Simulation summary

Within MACE-MPA-0 (machine-learned potential), a neutral N_{i} center in CsCl-type AuMg (32-atom cell, Au-rich) is found to have a formation enthalpy of 1.2 eV. Within PBE, a neutral V_{Pt} center (site 5 of 5) in Ge1 Pd1 Pt5 Si5 in P4mm (48-atom cell, from the pure elements) (remark: doubtful: it includes the strain energy of another functional's geometry) is found to have a formation enthalpy of 2.0 eV. A neutral V_{Zn} center in Mg1 S1 Se1 Zn1 in P3m1 (36-atom cell, from the pure elements) was studied in PBEsol, where its formation enthalpy equals 4.0 eV. Within PBE+D3(BJ), a neutral Vac_{S} center (site 4 of 4) in S8 V1 W3 in Pmm2 (24-atom cell, from the pure elements) is found to have a formation enthalpy of 3.5 eV. A neutral V_{Se} center in H1 Se1 Y1 in P-6m2 (24-atom cell, from the pure elements) was studied in PBE, where its formation enthalpy equals 4.0 eV. A neutral Sn_{Zn} center in Mg1 O6 Sn2 Zn1 in R3 (40-atom cell, from the pure elements) was studied in PBE (remark: doubtful: it includes the strain energy of another functional's geometry), where its formation enthalpy equals 2.6 eV. A neutral Cu interstitial in marcasite-type FeSe2 in Pnnm (24-atom cell, Fe-rich) was studied in PET-OMat-S (machine-learned potential), where its formation enthalpy equals 2.0 eV. Within PBEsol, a neutral Ga interstitial in InGaAl2Se6 in P1 (30-atom cell, from the pure elements) (remark: doubtful) is found to have a formation enthalpy of 0.9 eV. A neutral Zn_{i} center in ordered Mg0.25Zn0.75Te in I-42m (32-atom cell, from the pure elements) was studied in PBE+D3 (remark: doubtful: it includes the strain energy of another functional's geometry), where its formation enthalpy equals 2.2 eV. Within LDA, a neutral V_{Nb} center in Mo1 N4 Nb1 Zr2 in Pmm2 (32-atom cell, from the pure elements) is found to have a formation enthalpy of 1.4 eV. A neutral O vacancy in MgNiO2 in R-3m (28-atom cell, from the pure elements) was studied in PBEsol, where its formation enthalpy equals 4.0 eV. Within r2SCAN, a neutral V_{Ti} center in Ge1 O8 Si1 Ti2 in Immm (36-atom cell, from the pure elements) is found to have a formation enthalpy of 15.1 eV. Within r2SCAN, a neutral C_{i} center in protactinium mononitride (PaN) in Fm-3m (32-atom cell, Pa-rich) is found to have a formation enthalpy of 2.8 eV. Within PBE+D3(BJ), a neutral Ge vacancy (site 1 of 3) in Ge3Si3N8 in Pm (28-atom cell, from the pure elements) (remark: doubtful: it includes the strain energy of another functional's geometry) is found to have a formation enthalpy of 8.7 eV. Within SCAN, a neutral Mg_{i} center in Hg2 Mg2 Te5 Zn1 in Cm (30-atom cell, from the pure elements) (remark: doubtful: it includes the strain energy of another functional's geometry) is found to have a formation enthalpy of -0.5 eV. Within PBEsol, a neutral Ni_{Mo} center in Mo1 Ni1 P2 in P-3m1 (under +0.8% of biaxial strain in the (0001) plane (on the ordered crystal's own axes), 36-atom cell, from the pure elements) is found to have a formation enthalpy of 1.2 eV. Within PBEsol, a neutral V_{Ge} center (site 2 of 2) in Ge2 N8 Si1 Sn3 in Pm (28-atom cell, from the pure elements) is found to have a formation enthalpy of 8.5 eV. Within PBE, a neutral V_{Si} center in CaF2-type nickel disilicide (24-atom cell, Si-rich) is found to have a formation enthalpy of 0.8 eV. Within MACE-MPA-0 (machine-learned potential), a neutral V_{Si} center (site 1 of 4) in ordered W0.75Mo0.25Si2 in P2/m (24-atom cell, from the pure elements) is found to have a formation enthalpy of 2.0 eV. Within PBEsol, a neutral V_{O} center in cadmium(II) oxide (CdO) in F-43m (32-atom cell, O-rich) is found to have a formation enthalpy of 2.4 eV. Within MACE-MPA-0 (machine-learned potential), a neutral V_{Ge} center (site 2 of 6) in Ge6 Se1 Te5 in Cm (36-atom cell, from the pure elements) is found to have a formation enthalpy of 0.1 eV. Within MACE-MPA-0 (machine-learned potential), a neutral V_{C} center in C1 N2 Nb6 in P-3m1 (36-atom cell, from the pure elements) is found to have a formation enthalpy of 2.3 eV. Within r2SCAN, a neutral S interstitial in Mo4S3Se5 in P3m1 (36-atom cell, from the pure elements) (remark: doubtful: it includes the strain energy of another functional's geometry) is found to have a formation enthalpy of 1.8 eV. A neutral Se vacancy (site 3 of 3) in a sheet of As4S3Se3 (30-atom cell, from the pure elements) was studied in PBE, where its formation enthalpy equals 1.0 eV.